CuMgNi in Cmcm / r²SCAN / bulk modulus K 100 GPa
AlHfTi in P63/mmc / PBEsol / density 7.86 g/cc / energy relative to the most stable decomposition products 96 meV atom⁻¹ / total DOS at the Fermi energy 1.03 per eV per atom
indium metaphosphate (InP3O9) in Cc / r²SCAN / highest piezoelectric coupling k² for thickness-longitudinal vibration 2.7 % / piezoelectric charge coefficient d_33 along the direction of its maximum 5.3 pC/N / e_33,max 0.29 C/m2 / highest e31,f of a substrate-clamped film 0.28 C/m2 / maximum longitudinal piezoelectric voltage coefficient 108.9 mV m/N / max. harvester FoM e31,f²/ε 1.5 GPa
N3Sc2Zr in P-3m1 / r²SCAN / density 5.33 g/cc / energy relative to the most stable decomposition products 11 meV atom⁻¹ / cohesive energy E_c 6.82 eV per atom / total DOS at the Fermi energy 0.16 per eV per atom
Mg2O8Ti3(10-13) surface in P63mc / r²SCAN / surface energy per unit area 1.13 J/m²
Ge2TaTi2 in P4/mbm / r²SCAN / modulus of elasticity in shear 98 GPa / tensile modulus 244 GPa
USn3 in Pm-3m, (110) surface / r²SCAN / surface energy per unit area 0.73 J/m²
IrLa4O7 in C2/m / r²SCAN / density 7.67 g/cc / energy relative to the most stable decomposition products 60 meV atom⁻¹ / cohesive energy E_c 6.70 eV per atom / total DOS at the Fermi energy 0.16 per eV per atom
CuGeLu(11-22) surface in P-6m2 / r²SCAN / surface energy per unit area 1.34 J/m²
ordered MoAs1.5P0.5 in Cm, gap: HSE06, wavelength: 365, period: 100, width: 30, height: 200 / Meep, on r2SCAN / TM transmittance of the wire grid at 365 nm 44 %
CaCu3S3 in R-3 / r²SCAN / volume 17.9 Å³/atom
ordered MgSn0.5Si0.5N2 in Pmn21, donors: 10, acceptors: 10, bias: 0.3 / r2SCAN with spin-orbit coupling, on the junction's k-mesh / calculated energy gap E_g of the crystal forming the junction (spin-orbit interaction included) 2.20 eV
Lu6STe2(1 0 -1) surface in P21/c / r²SCAN / electron work function 2.89 eV
C4Hf8N3 in C2/m / r²SCAN / principal plasma energy ratio ħω_p,mid/ħω_p,max 0.93 / solar absorptance α_s (flat surface) 48 % / light transmittance τ_v of a layer of thickness 10 nm under daylight illumination 34 % / plasmonic quality factor −ε_1/ε_2 at 633 nm 0.00 / reflectivity R(λ = 633 nm) 49 % / polarised reflectance contrast ΔR at 633 nm 1 points
CoFeHo in Imma / r2SCAN+rVV10 / formation energy per atom -0.13 eV per atom
NiMnSb2O6 in C2/c / r2SCAN+U / largest atomic magnetic moment 2.75 μ_B / net magnetization 0.49 T / energy advantage of parallel spin alignment over the best alternative arrangement 6 meV per magnetic atom
NiTiWO6 in P42nm / r2SCAN+U / magnetic moment per atom 0.00 μB per atom
Sc2SnTe4(1 0 0) surface in C2/m / r²SCAN / surface energy per unit area 0.11 J/m²
Al2MgSi2(10-12) surface in P-3m1 / r²SCAN / surface energy per unit area 0.78 J/m²
Li4MnGeO6 in C2 / r2SCAN+U / formation energy per atom -2.20 eV per atom
BeLa2O4(1 1 0) surface in Pnma / r²SCAN / surface energy per unit area 0.81 J/m²
BaLi10Mg2(1 0 1) surface in Fmmm / r²SCAN / electron work function 2.78 eV
Hg2Mg in I4/mmm / r²SCAN / modulus of elasticity in shear 11 GPa / tensile modulus 32 GPa
antiperovskite manganese nickel nitride in Pm-3m / r²SCAN / magnetic moment per atom 0.00 μB per atom